Computed values

At the PET-MAD-S 1.6 (machine-learned potential) level, Ti3Pd4Sb4 in I-42m shows a Voigt–Reuss–Hill shear modulus of 33.53 GPa, a Young's modulus (Voigt–Reuss–Hill average) of 90.81 GPa, an elastic tensor component C11 of 131.5 GPa, an elastic tensor component C12 of 93.98 GPa, an elastic tensor component C13 of 88.79 GPa and an elastic tensor component C33 of 128.6 GPa.
According to GGA-PBEsol, ordered RbMg0.5Cd0.5F3 in #225 has a Voigt–Reuss–Hill shear modulus of 33.17 GPa, a Young's modulus (Voigt–Reuss–Hill average) of 85.34 GPa, an elastic tensor component C11 of 121.9 GPa, an elastic tensor component C12 of 39.03 GPa and an elastic tensor component C44 of 28.58 GPa.
According to PET-OMat-S (machine-learned potential), Cu3Ru3NbIr in #156 has a Voigt–Reuss–Hill shear modulus of 80.52 GPa, a Young's modulus (Voigt–Reuss–Hill average) of 213.4 GPa, a max. Γ phonon freq. (computed cell) of 249.4 1/cm, a mixing energy relative to Cu3Ru3Ir2 and Cu3Ru3Nb2 in the P-3m1 structure of 8.504 meV per atom, an isotropic Poisson ratio (VRH) of 0.325 and a longitudinal wave speed c_L in a polycrystal of 5.170 km s⁻¹.
At the PET-OMAD-S (machine-learned potential) level, Y2Se2Te in #71 shows a Voigt–Reuss–Hill shear modulus of 23.34 GPa, a Young's modulus (Voigt–Reuss–Hill average) of 58.77 GPa, an isotropic Poisson ratio (VRH) of 0.259, a longitudinal wave speed c_L in a polycrystal of 3.784 km s⁻¹, a transverse sound velocity v_t of the polycrystalline aggregate of 2.158 km s⁻¹ and an elastic Debye temperature θ_D of 228.0 K.
According to Stillinger-Weber (force field), CdHgZn3S5 in Pm has a Voigt–Reuss–Hill shear modulus of 31.85 GPa, a Young's modulus (Voigt–Reuss–Hill average) of 84.84 GPa, a max. Γ phonon freq. (computed cell) of 453.5 1/cm, a mixing energy relative to Hg2Zn3S5 and Cd2Zn3S5 in the R3m structure of 0.174 meV per atom, an isotropic Poisson ratio (VRH) of 0.332 and a longitudinal wave speed c_L in a polycrystal of 4.978 km s⁻¹.
According to MACE-MPA-0 (machine-learned potential), SnGe3Si3 in R3m has a Voigt–Reuss–Hill shear modulus of 33.29 GPa, a Young's modulus (Voigt–Reuss–Hill average) of 85.98 GPa, an elastic tensor component C11 of 116.2 GPa, an elastic tensor component C12 of 44.66 GPa, an elastic tensor component C13 of 42.79 GPa and an elastic tensor component C33 of 126.2 GPa.
According to MACE-MPA-0 (machine-learned potential), ordered Cd0.125Hg0.125Zn0.75Se in #111 has a Voigt–Reuss–Hill shear modulus of 20.64 GPa, a Young's modulus (Voigt–Reuss–Hill average) of 54.61 GPa, an elastic tensor component C11 of 66.75 GPa, an elastic tensor component C12 of 43.59 GPa, an elastic tensor component C13 of 43.60 GPa and an elastic tensor component C33 of 66.75 GPa.
According to MACE-MPA-0 (machine-learned potential), Cr3Fe in #166 has a Voigt–Reuss–Hill shear modulus of 108.6 GPa, a Young's modulus (Voigt–Reuss–Hill average) of 274.3 GPa, an elastic tensor component C11 of 335.6 GPa, an elastic tensor component C12 of 102.9 GPa, an elastic tensor component C13 of 130.2 GPa and an elastic tensor component C33 of 340.8 GPa.
According to PET-MAD-S 1.6 (machine-learned potential), Ba2CP2Br2 in #12 has a Voigt–Reuss–Hill shear modulus of 9.10 GPa, a Young's modulus (Voigt–Reuss–Hill average) of 24.44 GPa, a max. Γ phonon freq. (computed cell) of 1316 1/cm, an isotropic Poisson ratio (VRH) of 0.342, a longitudinal wave speed c_L in a polycrystal of 3.256 km s⁻¹ and a transverse sound velocity v_t of the polycrystalline aggregate of 1.594 km s⁻¹.
According to r²SCAN, Ba2H2BrCl3 in #6 has a Voigt–Reuss–Hill shear modulus of 9.62 GPa, a Young's modulus (Voigt–Reuss–Hill average) of 26.15 GPa, a mixing energy relative to BaHBr2 and BaHCl2 in the P2/m structure of 7.171 meV per atom, an isotropic Poisson ratio (VRH) of 0.360, a longitudinal wave speed c_L in a polycrystal of 3.449 km s⁻¹ and a transverse sound velocity v_t of the polycrystalline aggregate of 1.614 km s⁻¹.
At the GGA-PBEsol level, AgInSeTe in #9 shows a Voigt–Reuss–Hill shear modulus of 14.29 GPa, a Young's modulus (Voigt–Reuss–Hill average) of 39.04 GPa, an isotropic Poisson ratio (VRH) of 0.366, a longitudinal wave speed c_L in a polycrystal of 3.380 km s⁻¹, a transverse sound velocity v_t of the polycrystalline aggregate of 1.552 km s⁻¹ and an elastic Debye temperature θ_D of 167.5 K.
At the PET-OMat-S (machine-learned potential) level, SrSnCdSb2 in Cmc21 shows a Voigt–Reuss–Hill shear modulus of 16.34 GPa, a Young's modulus (Voigt–Reuss–Hill average) of 42.39 GPa, a max. Γ phonon freq. (computed cell) of 134.5 1/cm, an isotropic Poisson ratio (VRH) of 0.297, a longitudinal wave speed c_L in a polycrystal of 3.088 km s⁻¹ and a transverse sound velocity v_t of the polycrystalline aggregate of 1.660 km s⁻¹.
According to SevenNet-l3i5 (machine-learned potential), ordered In0.8Ga0.2As0.8Sb0.2 in #44 has a Voigt–Reuss–Hill shear modulus of 19.90 GPa, a Young's modulus (Voigt–Reuss–Hill average) of 52.26 GPa, an isotropic Poisson ratio (VRH) of 0.313, a calculated Vickers hardness (empirical relation) of 3.005 GPa, a longitudinal wave speed c_L in a polycrystal of 3.711 km s⁻¹ and a transverse sound velocity v_t of the polycrystalline aggregate of 1.937 km s⁻¹.
According to MACE-MPA-0 (machine-learned potential), V2NiCu in #123 has a Voigt–Reuss–Hill shear modulus of 54.35 GPa, a Young's modulus (Voigt–Reuss–Hill average) of 146.0 GPa, an elastic tensor component C11 of 258.6 GPa, an elastic tensor component C12 of 95.85 GPa, an elastic tensor component C13 of 115.2 GPa and an elastic tensor component C33 of 229.6 GPa.
According to PET-OMat-S (machine-learned potential), Ti3CuGa3 in #12 has a Voigt–Reuss–Hill shear modulus of 55.59 GPa, a Young's modulus (Voigt–Reuss–Hill average) of 143.9 GPa, an isotropic Poisson ratio (VRH) of 0.294, a longitudinal wave speed c_L in a polycrystal of 5.493 km s⁻¹, a transverse sound velocity v_t of the polycrystalline aggregate of 2.967 km s⁻¹ and an elastic Debye temperature θ_D of 394.3 K.
At the SevenNet-0 (machine-learned potential) level, Co6HfZrTiSi6 in #42 shows a Voigt–Reuss–Hill shear modulus of 47.38 GPa, a Young's modulus (Voigt–Reuss–Hill average) of 130.4 GPa, a max. Γ phonon freq. (computed cell) of 498.2 1/cm, a mixing energy relative to Co6HfZr2Si6 and Co6HfTi2Si6 in the Fmmm structure of 0.357 meV per atom, an isotropic Poisson ratio (VRH) of 0.376 and a longitudinal wave speed c_L in a polycrystal of 5.834 km s⁻¹.
According to PET-OMAD-S (machine-learned potential), NbW2Mo4 in #107 has a Voigt–Reuss–Hill shear modulus of 94.30 GPa, a Young's modulus (Voigt–Reuss–Hill average) of 251.6 GPa, an elastic tensor component C11 of 409.9 GPa, an elastic tensor component C12 of 174.6 GPa, an elastic tensor component C13 of 174.4 GPa and an elastic tensor component C33 of 404.1 GPa.
According to MACE-MPA-0 (machine-learned potential), Zr4Pt4SnGeSi2 in Pm has a Voigt–Reuss–Hill shear modulus of 57.72 GPa, a Young's modulus (Voigt–Reuss–Hill average) of 155.0 GPa, a max. Γ phonon freq. (computed cell) of 288.4 1/cm, a mixing energy relative to Zr2Pt2GeSi and Zr2Pt2SnSi in the R3m structure of 7.240 meV per atom, an isotropic Poisson ratio (VRH) of 0.343 and a longitudinal wave speed c_L in a polycrystal of 5.003 km s⁻¹.
At the MACE-MPA-0 (machine-learned potential) level, MnCoPt6Pd2Ni2 in #6 shows a Voigt–Reuss–Hill shear modulus of 75.06 GPa, a Young's modulus (Voigt–Reuss–Hill average) of 200.8 GPa, a max. Γ phonon freq. (computed cell) of 221.7 1/cm, an isotropic Poisson ratio (VRH) of 0.338, a longitudinal wave speed c_L in a polycrystal of 4.451 km s⁻¹ and a transverse sound velocity v_t of the polycrystalline aggregate of 2.203 km s⁻¹.
At the MACE-MPA-0 (machine-learned potential) level, Y6MnSn2 in P-62m shows a Voigt–Reuss–Hill shear modulus of 22.60 GPa, a Young's modulus (Voigt–Reuss–Hill average) of 57.70 GPa, an elastic tensor component C11 of 73.11 GPa, an elastic tensor component C12 of 23.76 GPa, an elastic tensor component C13 of 36.45 GPa and an elastic tensor component C33 of 49.77 GPa.
According to EAM (force field), CoAgCu2 in R3m has a Voigt–Reuss–Hill shear modulus of 32.75 GPa, a Young's modulus (Voigt–Reuss–Hill average) of 90.53 GPa, an elastic tensor component C11 of 182.7 GPa, an elastic tensor component C12 of 101.3 GPa, an elastic tensor component C13 of 92.05 GPa and an elastic tensor component C33 of 218.4 GPa.
At the GGA-PBEsol level, Ta4Mo3Ir in #47 shows a Voigt–Reuss–Hill shear modulus of 106.1 GPa, a Young's modulus (Voigt–Reuss–Hill average) of 280.3 GPa and an isotropic Poisson ratio (VRH) of 0.321.
At the PET-MAD-S 1.6 (machine-learned potential) level, Mo3InS3 in #176 shows a Voigt–Reuss–Hill shear modulus of 15.01 GPa, a Young's modulus (Voigt–Reuss–Hill average) of 40.09 GPa, an elastic tensor component C11 of 41.79 GPa, an elastic tensor component C12 of 29.78 GPa, an elastic tensor component C13 of 14.59 GPa and an elastic tensor component C33 of 224.5 GPa.
According to SevenNet-0 (machine-learned potential), Hf2ZrTiGe4O16 in Pmm2 has a Voigt–Reuss–Hill shear modulus of 92.32 GPa, a Young's modulus (Voigt–Reuss–Hill average) of 238.1 GPa, a max. Γ phonon freq. (computed cell) of 816.3 1/cm, a mixing energy relative to HfTiGe2O8 and HfZrGe2O8 in the Imm2 structure of 4.303 meV per atom, an isotropic Poisson ratio (VRH) of 0.290 and a longitudinal wave speed c_L in a polycrystal of 6.924 km s⁻¹.
According to PET-OMAD-S+D3(BJ) (machine-learned potential), In2Al2Ga2Te5Se in #8 has a Voigt–Reuss–Hill shear modulus of 17.71 GPa, a Young's modulus (Voigt–Reuss–Hill average) of 44.53 GPa, a max. Γ phonon freq. (computed cell) of 345.0 1/cm, a mixing energy relative to In2Ga4Te5Se and In2Al4Te5Se in the Cm structure of 3.240 meV per atom and an isotropic Poisson ratio (VRH) of 0.257.
According to MACE-MPA-0 (machine-learned potential), NiBiO4 in #109 has a Voigt–Reuss–Hill shear modulus of 48.18 GPa, a Young's modulus (Voigt–Reuss–Hill average) of 125.0 GPa, an elastic tensor component C11 of 191.7 GPa, an elastic tensor component C12 of 14.29 GPa, an elastic tensor component C13 of 78.89 GPa and an elastic tensor component C33 of 221.8 GPa.
At the PET-OMAD-S (machine-learned potential) level, Ba4AuPTeS in Pm shows a Voigt–Reuss–Hill shear modulus of 17.41 GPa, a Young's modulus (Voigt–Reuss–Hill average) of 44.35 GPa, a max. Γ phonon freq. (computed cell) of 211.6 1/cm, an isotropic Poisson ratio (VRH) of 0.274, a longitudinal wave speed c_L in a polycrystal of 3.211 km s⁻¹ and a transverse sound velocity v_t of the polycrystalline aggregate of 1.792 km s⁻¹.
According to EAM (force field), Ti2W5 in #166 has a Voigt–Reuss–Hill shear modulus of 113.0 GPa, a Young's modulus (Voigt–Reuss–Hill average) of 289.4 GPa, an elastic tensor component C11 of 385.6 GPa, an elastic tensor component C12 of 147.5 GPa, an elastic tensor component C13 of 129.7 GPa and an elastic tensor component C33 of 394.6 GPa.
At the EAM (force field) level, TiNi5 in #65 shows a Voigt–Reuss–Hill shear modulus of 69.45 GPa, a Young's modulus (Voigt–Reuss–Hill average) of 181.8 GPa, an isotropic Poisson ratio (VRH) of 0.309, a longitudinal wave speed c_L in a polycrystal of 5.582 km s⁻¹, a transverse sound velocity v_t of the polycrystalline aggregate of 2.936 km s⁻¹ and an elastic Debye temperature θ_D of 430.3 K.
According to PET-OMAD-S (machine-learned potential), La2Ir2Pt4Zn in #12 has a Voigt–Reuss–Hill shear modulus of 44.61 GPa, a Young's modulus (Voigt–Reuss–Hill average) of 122.0 GPa, a max. Γ phonon freq. (computed cell) of 230.0 1/cm, a mixing energy relative to La2Pt6Zn and La2Ir6Zn in the P-3m1 structure of 28.89 meV per atom, an isotropic Poisson ratio (VRH) of 0.367 and a longitudinal wave speed c_L in a polycrystal of 3.744 km s⁻¹.
At the r²SCAN level, lanthanum yttrium oxide in #148 shows a Voigt–Reuss–Hill shear modulus of 48.93 GPa, a Young's modulus (Voigt–Reuss–Hill average) of 129.9 GPa, an elastic tensor component C11 of 230.9 GPa, an elastic tensor component C12 of 125.1 GPa, an elastic tensor component C13 of 84.10 GPa and an elastic tensor component C33 of 139.9 GPa.
According to SevenNet-l3i5 (machine-learned potential), Sc8Ir2Cu3AuIn2 in #6 has a Voigt–Reuss–Hill shear modulus of 19.23 GPa, a Young's modulus (Voigt–Reuss–Hill average) of 53.71 GPa, a max. Γ phonon freq. (computed cell) of 238.6 1/cm, a mixing energy relative to Sc4IrCu2In and Sc4IrAu2In in the R-3m structure of -9.596 meV per atom, an isotropic Poisson ratio (VRH) of 0.397 and a longitudinal wave speed c_L in a polycrystal of 3.890 km s⁻¹.